Formula; Symmetry; Method; Electric field gradient (EFG) Vzz at radium nuclei [×10²¹ V/m²]; Quadrupole asymmetry parameter for radium; Electric field gradient (EFG) Vzz at zinc nuclei [×10²¹ V/m²]; Quadrupole asymmetry parameter for zinc; Size of the Zn NMR quadrupolar coupling CQ [MHz]; Maximum zinc nuclear quadrupole resonance (NQR) frequency [MHz]
RaZn₂Si₂O₇; Cmcm; DFT-r2SCAN; 36.2; 0.32; -1.47; 0.78; 4.33; 1.19